Within PBEsol, Zr at the Ca position (Zr$_{\mathrm{Ca}}$) (20-fold site) in Au$_7$Ca$_3$Pd$_2$ (C2/m, No. 12) (1 in 9) is found to have an energy of substitution of 1.73 eV. Within SOGGA, Nb substituting for Ti in TiCuSn4 (P4/mcc) (1 in 4) (remark: doubtful: it includes the strain energy of another functional's geometry) is found to have an energy of substitution of 0.32 eV. Pb at the In position (Pb$_{\mathrm{In}}$) in InMnPd$_6$ (P4/mmm, No. 123) (1 in 4) was studied in AM05 (remark: doubtful: it includes the strain energy of another functional's geometry), where its energy of substitution equals 0.65 eV. Within PBEsol, O at the N position (O$_{\mathrm{N}}$) (next to 1 In and 5 Sc) in GaInN$_6$Sc$_4$ (Pm, No. 6) (1 in 12) is found to have an energy of substitution of -2.48 eV. Within r2SCAN, Pb at the In position (Pb$_{\mathrm{In}}$) in InNi$_4$Pd (F$\bar{4}$3m, No. 216) (1 in 4) (remark: doubtful) is found to have an energy of substitution of 1.19 eV. In at the Al position (In$_{\mathrm{Al}}$) in cubic titanium trialuminide (1 in 24) was studied in PBEsol, where its energy of substitution equals 0.73 eV. Within HSE06, Mo at the Ti position (Mo$_{\mathrm{Ti}}$) in titanium disulfide (I4$_1$/amd, No. 141) (1 in 8) (remark: doubtful: it includes the strain energy of another functional's geometry) is found to have an energy of substitution of 3.24 eV. Cd at the Fe position (Cd$_{\mathrm{Fe}}$) in L12 FePd$_3$ (1 in 8) was studied in LDA (remark: doubtful: it includes the strain energy of another functional's geometry), where its energy of substitution equals -0.99 eV.